First-principles data

reaction of adsorbed H2 with adsorbed F to give adsorbed HF and adsorbed H on Mo(321) pre-covered with 10.8 F atoms per nm², surface cell area 1.11 nm² by optB88-vdW//rev-vdW-DF2 (remark: the same calculation in rev-vdW-DF2 missed its lab check on clean surfaces' barriers; it binds differently on the clean surface) → energy of the transition state less that on the clean surface, both relative to the gas 1.18 eV
gaseous VCl3(NEt2)⁺, singlet, cation of: trichloro(diethylamido)vanadium by ωB97X-D3(BJ) (remark: the ion is at best metastable) → shortest V-Cl distance (center to ligand) 2.064 Å, longest V-Cl distance (center to ligand) 2.089 Å, V-N distance 1.717 Å, smallest Cl-V-Cl angle 110 degrees, largest Cl-V-Cl angle 112 degrees, smallest Cl-V-N angle 106 degrees
GaN (space group P63mc), Sc on Ga's site at the threading screw (c-type) dislocation, Burgers vector [0001], line along [0001], lowest core structure found, one defect per 10.4 Å of line by HSE06 on r2SCAN geometries (remark: not checked against measurements) → most stable charge state (at the core, Fermi level at mid-gap) 0.00 e, most stable charge state (in the bulk, Fermi level at mid-gap) 0.00 e, transition level above the bulk valence band (0/-2, at the core) 2.98 eV
SiO2-on-silicon system with (001) substrate orientation, Si atom (bonded to 3 Si at 2.31 to 2.38 Å; 0.0 Å from the defect's centre; 1.0 Å into the Si from the interface) at a Si dangling bond (backed by three Si, a centre of the Pb family) (charge 0; spin moment 1 μB; 1.0 Å into the Si from the interface) in a stack by HSE06 (remark: one small model of the interface) → intrinsic-atomic-orbital (IAO) charge of Si (ground state) -0.12 e
amorphous In-Ga-Zn oxide (In:Ga:Zn = 2:1:3), O atom (bonded to 3 In and 1 Zn; 3.56 Å from the defect) at an O vacancy holding one H (charge +1; as H on metal; the missing O was bonded to 2 In and 2 Zn; nearest metals Zn at 2.0 Å, In at 2.3 Å, In at 2.3 Å, Zn at 3.0 Å and Zn at 3.1 Å) by r2SCAN (remark: not checked against measurements; a learned potential made the glass; without the cell's charged background, about 0.2 eV higher per unit of positive charge; with the core hole its sign may differ) → initial-state O 1s binding-energy shift (relative to its element's mean in the defect-free film) 0.01 eV, initial-state O 1s binding-energy shift (relative to the same atom without the defect) 0.05 eV
ZrSi2 (space group #63), V_Zr–B complex, B surrounded by 3 Si and 1 Zr, with matrix Si pushed off the lattice sites by r2SCAN+rVV10 on rescaled r2SCAN geometries (remark: not checked against measurements) → binding energy of interstitial B to the vacancy (positive if they attract, without zero-point energy) 1.51 eV, binding energy of interstitial B to the vacancy (positive if they attract, with zero-point energy from r2SCAN) 1.50 eV
monoclinic ZrO2 (space group P21/c), Al on Zr's site next to Ca on Zr's site, charge -3, atom: Ca with 7 O at 2.22 to 2.49 Å, part of the defect by PBEsol ΔSCF on r2SCAN geometries (remark: such values missed their lab check, which had only other elements) → core-level Ca 2p binding-energy shift (relative to Ca on Zr's site at charge -2) 0.14 eV
InAlP2 (P-4m2) with Be on 12.5% of the In sites (1.4×10²¹ cm⁻³), ordered alloy, periodic array of neutral dopants, at the undoped r2SCAN lattice, no spin-orbit coupling by TASK on r2SCAN geometries (remark: not checked against measurements) → Fermi level below the valence band edge 0.285 eV, Fermi level below the conduction band edge 2.877 eV
α-Al2O3, C–vacancy complex (C_Al–V_O), net magnetization 0 μB (q = +1), 1 μB (q = 0), metastable geometry for q = +1 by r2SCAN + one-dimensional multiphonon theory with HSE06 coupling (remark: it has rearranged away from the named sites; one charge is never the lowest (negative U); other routes probably dominate; depends on where the coupling is taken; such values missed their lab check badly, and real capture can be far faster) → direct multiphonon capture cross-section at 300 K (electron capture at charge +1) 2.5e-20 cm²
amorphous ternary oxide containing indium and zinc in a mole ratio of 2 to 1, Zn atom (neighbours O at 1.94, 1.98, 1.98 and 2.01 Å; nearest metal In at 2.95 Å), quenched sample no. 6, free of defects by r2SCAN (remark: not checked against measurements; a learned potential made the glass) → initial-state Zn 1s binding-energy shift (relative to its element's mean in the defect-free film) 0.06 eV
amorphous ternary oxide containing gallium and zinc in a mole ratio of 1 to 2, Ga atom (bonded to 4 O; 2.67 Å from the defect) at interstitial H (charge -1; as a hydroxyl; nearest metals Zn at 2.2 Å, Zn at 2.4 Å, Zn at 2.5 Å, Zn at 2.6 Å and Zn at 2.7 Å) by HSE06 on r2SCAN geometries (remark: such values missed their lab check; a learned potential made the glass; metals trap two of the electrons, and in HSE06 such forms are almost never as stable as charge +1; includes a lasting rearrangement of the glass) → quadrupole coupling C_Q of ⁷¹Ga 16.8 MHz
Co diffusion along the Σ13 (31-40)[0001] symmetric tilt grain boundary in hcp Ru by r2SCAN (remark: this method missed its lab check) → segregation energy from its most stable site in bulk Ru (negative if bound) -0.63 eV